Simulation summary

crystal, case, theory, remark, result
amorphous InGaZnO₄ with a low mass density of 5.53 g cm⁻³, "O atom (bonded to 1 In, 1 Ga and 2 Zn; 3.26 Å from the defect) at an O vacancy (charge 0; the missing O was bonded to 2 In, 1 Ga and 1 Zn; nearest metals Zn at 1.5 Å, Ga at 1.6 Å, In at 2.3 Å, In at 2.6 Å and Zn at 3.8 Å)", r2SCAN meta-GGA, "such values missed their lab check; a learned potential made the glass; the sign means little, as η is near 1", ¹⁷O QCC (C_Q) -3.79 MHz; η_Q 0.90
amorphous indium zinc oxide with an atomic In:Zn ratio of 1:2, "O atom (bonded to 1 In and 3 Zn; 3.59 Å from the defect) at an O vacancy holding two H (charge +2; as one H on metal and a hydroxyl; the missing O was bonded to 2 In and 2 Zn; nearest metals Zn at 2.0 Å, In at 2.1 Å, In at 2.6 Å, Zn at 3.0 Å and Zn at 3.0 Å)", r2SCAN meta-GGA, such values missed their lab check; a learned potential made the glass, ¹⁷O QCC (C_Q) 1.96 MHz; η_Q 0.77
"amorphous mixed oxide of indium, gallium and zinc in the atomic proportions 3:1:1", "O atom (bonded to 3 In and 1 Ga; 2.88 Å from the defect) at an O vacancy holding one H (charge -1; as H on metal; the missing O was bonded to 2 In and 2 Zn; nearest metals Ga at 1.6 Å, In at 1.6 Å, Zn at 2.1 Å, Ga at 3.2 Å and Zn at 3.4 Å)", LAK on r2SCAN geometries, "such values missed their lab check; a learned potential made the glass; it may ionize in a larger cell; metals trap two of the electrons, and in HSE06 such forms are almost never as stable as charge +1", ¹⁷O QCC (C_Q) -1.78 MHz
"amorphous mixed oxide of indium, gallium and zinc in the atomic proportions 1:1:2", "O atom (bonded to 1 Ga and 3 Zn; 2.87 Å from the defect) at an O vacancy (charge 0; the missing O was bonded to 2 Ga and 1 Zn; nearest metals Ga at 1.4 Å, Ga at 1.4 Å, Zn at 2.1 Å, In at 3.1 Å and Zn at 3.2 Å)", r2SCAN meta-GGA, such values missed their lab check; a learned potential made the glass, ¹⁷O QCC (C_Q) -2.60 MHz; η_Q 0.60
"amorphous mixed oxide of indium, gallium and zinc in the atomic proportions 4:2:3", "O atom (bonded to 4 In at 2.14 to 2.28 Å), defect-free, quenched sample 4", r2SCAN meta-GGA, such values missed their lab check; a learned potential made the glass, ¹⁷O QCC (C_Q) 2.18 MHz; η_Q 0.54
"amorphous mixed oxide of indium, gallium and zinc in the atomic proportions 5:1:6", "O atom (bonded to 2 In and 2 Zn; to 2 In and 1 Zn without the defect; 3.82 Å from the defect) at an O vacancy holding one H (charge -1; as H on metal; the missing O was bonded to 2 In and 2 Zn; nearest metals In at 1.6 Å, In at 1.9 Å, In at 2.5 Å, Zn at 2.5 Å and Zn at 2.8 Å)", r2SCAN meta-GGA, "such values missed their lab check; a learned potential made the glass; it may ionize in a larger cell; metals trap two of the electrons, and in HSE06 such forms are almost never as stable as charge +1; includes a lasting rearrangement of the glass", ¹⁷O QCC (C_Q) 2.18 MHz; η_Q 0.57
amorphous gallium zinc oxide with an atomic Ga:Zn ratio of 1:1, "O atom (bonded to 2 Ga and 1 Zn at 1.87 to 1.89 Å), defect-free, quenched sample 2", LAK on r2SCAN geometries, such values missed their lab check; a learned potential made the glass, ¹⁷O QCC (C_Q) 4.64 MHz
"amorphous mixed oxide of indium, gallium and zinc in the atomic proportions 1:3:6", "O atom (bonded to 2 Ga and 2 Zn; 3.00 Å from the defect) at an O vacancy (charge 0; the missing O was bonded to 1 In, 2 Ga and 1 Zn; nearest metals Ga at 1.6 Å, Ga at 1.7 Å, Zn at 1.8 Å, In at 2.8 Å and Ga at 3.2 Å)", HSE06 on r2SCAN geometries, such values missed their lab check; a learned potential made the glass, ¹⁷O QCC (C_Q) 2.82 MHz
"amorphous mixed oxide of indium, gallium and zinc in the atomic proportions 3:1:2", "O atom (bonded to 2 In and 2 Zn; 2.83 Å from the defect) at an O vacancy holding one H (charge +1; as H on metal; the missing O was bonded to 3 In; nearest metals In at 2.1 Å, In at 2.2 Å, In at 2.6 Å, Zn at 3.3 Å and Zn at 3.5 Å)", LAK on r2SCAN geometries, such values missed their lab check; a learned potential made the glass, ¹⁷O QCC (C_Q) -2.42 MHz
amorphous indium gallium oxide with an atomic In:Ga ratio of 1:1, "O atom (bonded to 3 Ga at 1.81 to 1.94 Å), defect-free, quenched sample 2", HSE06 on r2SCAN geometries, such values missed their lab check; a learned potential made the glass, ¹⁷O QCC (C_Q) 6.03 MHz
amorphous indium zinc oxide with an atomic In:Zn ratio of 1:3, "O atom (bonded to 2 In and 2 Zn; 2.90 Å from the defect) at an O vacancy holding one H (charge -1; as H on metal; the missing O was bonded to 1 In and 3 Zn; nearest metals Zn at 1.9 Å, Zn at 2.0 Å, Zn at 2.1 Å, In at 2.1 Å and Zn at 3.0 Å)", HSE06 on r2SCAN geometries, "such values missed their lab check; a learned potential made the glass; it may ionize in a larger cell; metals trap two of the electrons, and in HSE06 such forms are almost never as stable as charge +1", ¹⁷O QCC (C_Q) -2.82 MHz
amorphous indium zinc oxide with an atomic In:Zn ratio of 2:1, "O atom (bonded to 3 In at 2.07 to 2.15 Å), defect-free, quenched sample 1", r2SCAN with semicore states, such values missed their lab check; a learned potential made the glass, ¹⁷O QCC (C_Q) 2.72 MHz
amorphous In-Ga-Zn oxide (In:Ga:Zn = 2:1:2), "O atom (bonded to 3 In and 1 Zn; 2.89 Å from the defect) at an O vacancy holding one H (charge -1; as H on metal; the missing O was bonded to 2 In and 2 Zn; nearest metals In at 2.2 Å, In at 2.2 Å, Zn at 2.5 Å, Zn at 2.9 Å and Zn at 3.0 Å)", HSE06 on r2SCAN geometries, "such values missed their lab check; a learned potential made the glass; it may ionize in a larger cell; metals trap two of the electrons, and in HSE06 such forms are almost never as stable as charge +1; includes a lasting rearrangement of the glass", ¹⁷O QCC (C_Q) -3.28 MHz
"amorphous mixed oxide of indium, gallium and zinc in the atomic proportions 2:2:1", "O atom (bonded to 1 In, 1 Ga and 2 Zn at 1.91 to 2.16 Å), defect-free, quenched sample 6", r2SCAN with semicore states, such values missed their lab check; a learned potential made the glass, ¹⁷O QCC (C_Q) 1.89 MHz
amorphous gallium zinc oxide with an atomic Ga:Zn ratio of 5:1, "O atom (bonded to 3 Ga; 2.38 Å from the defect) at interstitial H (charge -1; as H on metal; nearest metals Ga at 1.7 Å, Ga at 2.0 Å, Ga at 2.2 Å, Ga at 2.7 Å and Ga at 2.9 Å)", HSE06 on r2SCAN geometries, such values missed their lab check; a learned potential made the glass; usually not the lowest form at this charge, ¹⁷O QCC (C_Q) 6.29 MHz
"amorphous mixed oxide of indium, gallium and zinc in the atomic proportions 2:1:3", "O atom (bonded to 1 In and 3 Zn; 3.35 Å from the defect) at interstitial H (charge +1; as a hydroxyl; nearest metals Zn at 2.3 Å, In at 2.3 Å, Zn at 2.4 Å, Ga at 2.7 Å and Zn at 3.0 Å)", LAK on r2SCAN geometries, such values missed their lab check; a learned potential made the glass, ¹⁷O QCC (C_Q) -1.55 MHz